Computed values

When ZrMoRu2P2 (P21/m, No. 11) is calculated with GGA-PBEsol, the magnetic moment is 0.00 μB/atom. When PdSbTe (P213, No. 198) is calculated with r2SCAN meta-GGA, the magnetic moment is 0.00 μB/atom. We ran r2SCAN meta-GGA on sodium carbodiimide (C2/m, No. 12) and found that its magnetic moment is 0.00 μB/atom. When thorium disilicide (P6/mmm, No. 191) is calculated with r2SCAN+rVV10, the magnetic moment is 0.00 μB/atom. When Cu2SiSe3 (P-1) is calculated with r2SCAN meta-GGA, the magnetic moment is 0.00 μB/atom. When tetragonal potassium azide is calculated with r2SCAN+rVV10, the magnetic moment is 0.00 μB/atom. When moly disilicide (Fddd, No. 70) is calculated with r2SCAN meta-GGA, the magnetic moment is 0.00 μB/atom. When sodium hexafluoroplumbate(IV) (P42/mnm, No. 136) is calculated with r2SCAN+rVV10, the magnetic moment is 0.00 μB/atom. We ran r2SCAN meta-GGA on PbGeF6 (R-3) and found that its magnetic moment is 0.00 μB/atom. When MgCu3ZnIn (R3m, No. 160) is calculated with r2SCAN meta-GGA, the magnetic moment is 0.00 μB/atom. When SrPd (Pm-3m, No. 221) is calculated with r2SCAN+rVV10, the magnetic moment is 0.00 μB/atom. When CsRu2Sb2 (I4/mmm, No. 139) is calculated with r2SCAN+rVV10, the magnetic moment is 0.00 μB/atom.